Simulation summary

According to r²SCAN+U, In<sub>3</sub>PuBr<sub>6</sub> (P2<sub>1</sub>/c) has an energy above hull of 12 meV/atom and a density of 4.84 g/cm³.
At the DFT-r2SCAN level, BiIn<sub>2</sub>WO<sub>8</sub> (Cmmm) shows a states at the Fermi level of 0.12 per eV per atom.
According to DFT-HSE06, Ba<sub>3</sub>YTe<sub>4</sub> (P2/c) has a calculated band gap with spin-orbit coupling of 0.00 eV.
According to r²SCAN+rVV10, AGSe (P-4m2) has a band centre from the valence band top (filled shells, Se 4p) of -3.22 eV.
According to DFT-HSE06, Cu<sub>2</sub>HgSiTe<sub>2</sub>Se<sub>2</sub> (Fmm2) has a calculated least direct gap of 0.86 eV, a calculated band gap with spin-orbit coupling of 0.59 eV and a calculated least direct gap with spin-orbit coupling of 0.72 eV.
According to DFT-r2SCAN, Sc2TiTaN4 (P2/m) has a unscreened plasma energy of free electrons of 6.05 eV, a least unscreened plasma energy over polarisations of 5.26 eV, a lowest plasmon of 15.33 eV, a plasmonic quality −ε1/ε2 at 633 nm of 1.9, a sunlight absorbed by an opaque piece of 31 % and a daylight through a 10 nm film of 66 %.
At the DFT-r2SCAN level, Sn-119 Mossbauer data on Ba<sub>2</sub>Ir<sub>2</sub>InSn<sub>3</sub> (Cm) shows a mean isomer shift against CaSnO3 or SnO2 of 1.86 mm/s.
According to DFT-r2SCAN, BiInF<sub>4</sub> (I4<sub>1</sub>/amd) has an electron density of states mass of 1.1 m_e, an effective density of conduction states at 300 K of 2.9e+19 per cm³, a distance to the next conduction band of 0.00 eV, a hole mass of 3.1 m_e, a hole density of states mass of 3.1 m_e and an effective density of valence states at 300 K of 1.4e+20 per cm³.
According to r²SCAN+rVV10, CsC<sub>6</sub>HO<sub>4</sub>Cl<sub>2</sub>·2H<sub>2</sub>O (P2<sub>1</sub>/c) has an electrons per atom (filled shells, O 2p) of 4.7, a band centre from the valence band top (filled shells, O 2p) of -4.38 eV, an electrons per atom (filled shells, Cl 3p) of 5.1 and a band centre from the valence band top (filled shells, Cl 3p) of -3.66 eV.
At the DFT-r2SCAN level, TiFe<sub>2</sub>Pt<sub>3</sub> (Pmmm) shows an electrons per atom (filled shells, Ti 3d) of 2.8, a band centre from the Fermi level (filled shells, Ti 3d) of -2.52 eV, an electrons per atom (filled shells, Fe 3d) of 6.6, a band centre from the Fermi level (filled shells, Fe 3d) of -3.23 eV, an electrons per atom (filled shells, Pt 5d) of 9.0 and a band centre from the Fermi level (filled shells, Pt 5d) of -4.03 eV.
According to DFT-r2SCAN, Sc<sub>6</sub>Pd<sub>5</sub>Bi (Immm) (remark: metallic, and in good metals electrons carry most of the heat) has a bulk over shear modulus of 3.25, a longitudinal sound speed of 4.47 km/s, a transverse sound speed of 2.09 km/s, a mean sound speed of 2.35 km/s, a Debye temperature of 262 K and a minimum lattice thermal conductivity of 0.68 W/(m K).
At the DFT-HSE06 level, Rb<sub>3</sub>K<sub>5</sub>Br<sub>8</sub> (R-3m) shows a calculated band gap of 5.60 eV.
According to DFT-r2SCAN, Ag<sub>2</sub>Au<sub>2</sub>In (C2/c) has a reflectance (450 nm) of 64 %, a reflectance (550 nm) of 78 %, a reflectance (633 nm) of 84 % and a reflectance (650 nm) of 84 %.
At the DFT-r2SCAN level, La<sub>2</sub>NiN<sub>2</sub> (I4/mmm) shows a nearest neighbours (Ni–N) of 1.87 Å and a nearest neighbours (La–N) of 2.39 Å.
According to r²SCAN+U, NiCO3 (R-3c) has a distance to the next valence band of its spin of 0.15 eV.
At the r²SCAN+rVV10 level, RbKPbS<sub>2</sub> (C2/m) shows a distance to the next valence band of 0.25 eV.
At the r²SCAN+rVV10 level, Bi<sub>2</sub>GeTe<sub>4</sub> (R-3m) shows an electron mass (in the ab plane) of 0.13 m_e and an electron mass (along c) of 0.48 m_e.
According to DFT-r2SCAN, YPd<sub>4</sub>Sn<sub>12</sub> (Im-3) has a plasma frequency of 3.27 eV, a rms Fermi velocity of 5.13 ×10⁵ m/s and a resistivity times mean free path of 25.2 ×10⁻¹⁶ Ω m².
According to r²SCAN+rVV10, Sr<sub>2</sub>P<sub>2</sub>S<sub>6</sub>·10H<sub>2</sub>O (P-1) has a shear modulus of 10.4 GPa, a Young's modulus of 27.7 GPa, a Poisson ratio of 0.34, a density of 2.20 g/cm³, a hydrostatic bulk modulus of 27.4 GPa and a universal anisotropy index of 1.4.
At the r²SCAN+rVV10 level, Pt<sub>2</sub>RhTe<sub>6</sub> (C2/m) shows a formation energy of -0.40 eV/atom.
According to DFT-r2SCAN, Sr<sub>2</sub>Rh<sub>3</sub>Cu (R-3m) has a plasma frequency of 3.24 eV, a rms Fermi velocity of 3.56 ×10⁵ m/s, a resistivity times mean free path of 20.0 ×10⁻¹⁶ Ω m², a lowest plasma frequency of 1.02 eV, a highest plasma frequency of 3.91 eV and a resistivity times mean free path along best axis of 13.9 ×10⁻¹⁶ Ω m².
At the DFT-r2SCAN level, NiSnSe (Pca2<sub>1</sub>) shows a bulk modulus of 99 GPa.
According to DFT-r2SCAN, CsK<sub>3</sub>Na<sub>8</sub> (P3m1) has a resistivity times mean free path along worst axis of 33.3 ×10⁻¹⁶ Ω m².
According to r²SCAN+rVV10, Ba<sub>8</sub>RhP<sub>3</sub>Cl<sub>4</sub> (R-3m) has an energy above hull of 0.0 meV/atom, a cohesive energy of 4.29 eV/atom and a density of 4.36 g/cm³.
At the DFT-r2SCAN level, Ni<sub>4</sub>BiSb<sub>12</sub> (Im-3) shows a formation energy of -0.06 eV/atom.
According to DFT-r2SCAN, LaCu<sub>11</sub>Al (C2/m) has a nearest neighbours (Cu–Al) of 2.41 Å, a nearest neighbours (Cu–Cu) of 2.41 Å and a nearest neighbours (La–Cu) of 3.06 Å.
According to r²SCAN+rVV10, GdTmH<sub>2</sub>Cl<sub>4</sub> (P-6m2) has an electron mass (in the ab plane) of 38 m_e.
At the r²SCAN+rVV10 level, K<sub>2</sub>Na<sub>2</sub>HgAs<sub>2</sub> (R-3m) shows a quadrupole coupling size (Na) of 3.72 MHz, a highest NQR line (Na) of 1.86 MHz, a field gradient Vzz (As) of 14.5 ×10²¹ V/m², a field gradient's asymmetry (As) of 0.00, a quadrupole coupling size (As) of 109 MHz and a highest NQR line (As) of 54.4 MHz.
At the DFT-r2SCAN level, LaRuGe (P4/nmm) shows a bulk modulus of 74 GPa.
At the DFT-r2SCAN level, Pt<sub>3</sub>Tl<sub>2</sub> (P6<sub>3</sub>/mmc) shows a mean Bader basin volume (Pt) of 18.7 Å³ and a mean Bader basin volume (Tl) of 21.1 Å³.
At the r²SCAN+rVV10 level, mercuric subsulfate (P3<sub>1</sub>21) shows an energy above hull of 0.0 meV/atom, a cohesive energy of 3.17 eV/atom, a density of 8.42 g/cm³ and a formation energy with spin-orbit coupling of -0.922 eV/atom. In the lab, it shows a density of 8.18 g/cm³ (schuetteite, synthetic, specific gravity) and a formation enthalpy of -0.9664 eV/atom (schuetteite, 298.15 K).
At the r²SCAN + SOC level, α-barium hexafluorozirconate shows a valence spin splitting of 0.00 meV, a valence spin splitting coefficient α of 0.00 eV Å, a conduction spin splitting of 0.00 meV and a conduction spin splitting coefficient α of 0.00 eV Å.